DFT results

Task: estimate the PET-MAD-S 1.6 (machine-learned potential) result for WIr₂Al (P4/mmm, tetragonal).
Answer: second-order elastic constant C44 169.3 GPa, ν_VRH 0.239, longitudinal sound speed in the polycrystalline material 5.010 km/s, shear sound speed (polycrystalline) 2.936 km/s and Debye temperature from elastic wave velocities 399.8 K

Q: What does DFT (PBEsol) give for Co₂CuAl₃ (P4/mmm, tetragonal)?
A: The unit-cell parameter a is 2.822 angstrom, the c lattice constant is 8.871 angstrom, the density is 6.168 g cm⁻³, the average nearest-neighbor distance is 2.461 angstrom and the smallest interatomic separation is 2.437 angstrom.